Task: estimate the r2SCAN+rVV10 result for Ba2Ca2BiPO (space group I4mm).
Answer: ΔEf -1.85 eV/atom

Q: What does r2SCAN+rVV10 shifted to the HSE06 gap give for Bi2SmRb3Te6 (space group C2/m) (remark: 4f levels left out)?
A: The calculated optical absorption onset relative to Eg is 0.15 eV, the photon energy hν at the 10 per micron onset of direct absorption is 2.53 eV, the optical absorption coefficient for vertical transitions at a wavelength of 589 nm is 0.00 per μm and the limiting efficiency of a 0.5-micrometre-thick solar cell based on the direct absorption spectrum is 12.2 %.

Q: What does DFT-r2SCAN give for ZnNiCoV (space group P4mm)?
A: The per-atom electron population of the occupied Zn(3d) states is 10 and the mean energy of the filled zinc 3d states measured from the Fermi level is -7.38 eV.

Task: estimate the DFT-r2SCAN result for Al3PdBa2 (space group P6_3/mmc).
Answer: Vzz(Ba) 5.23 ×10²¹ V/m², asymmetry parameter of the electric field gradient at Ba 0.00, absolute value of eQV_zz/h at the barium nucleus 29.9 MHz, highest Ba NQR frequency 14.9 MHz, Vzz(Pd) -5.20 ×10²¹ V/m² and asymmetry parameter of the electric field gradient at Pd 0.00

Task: estimate the DFT-r2SCAN result for CaFe4Sn6 (space group Fmm2).
Answer: V/N 20.4 Å3/atom

Q: What does DFT-r2SCAN give for GaIrNiTa (space group I-4m2)?
A: The V/N is 14.2 Å3/atom.

Task: estimate the DFT-r2SCAN result for InPt3Y2Si4 (space group P-4m2).
Answer: plasma frequency ωp 4.59 eV, r.m.s. Fermi speed 7.34 ×10⁵ m/s, ρ0λ product 18.6 ×10⁻¹⁶ Ω m², smallest principal plasma frequency 2.59 eV, largest principal value of ωp 5.32 eV and ρ × λ (best axis) 14.3 ×10⁻¹⁶ Ω m²

Task: estimate the DFT-r2SCAN result for ZnIrLa2 (space group Amm2).
Answer: volume-specific absorption cross-section σ_abs/V of a small sphere in H₂O (400–700 nm) 17 μm²/μm³ and volume-specific absorption cross-section σ_abs/V of a small sphere in H₂O (700–1350 nm) 6.5 μm²/μm³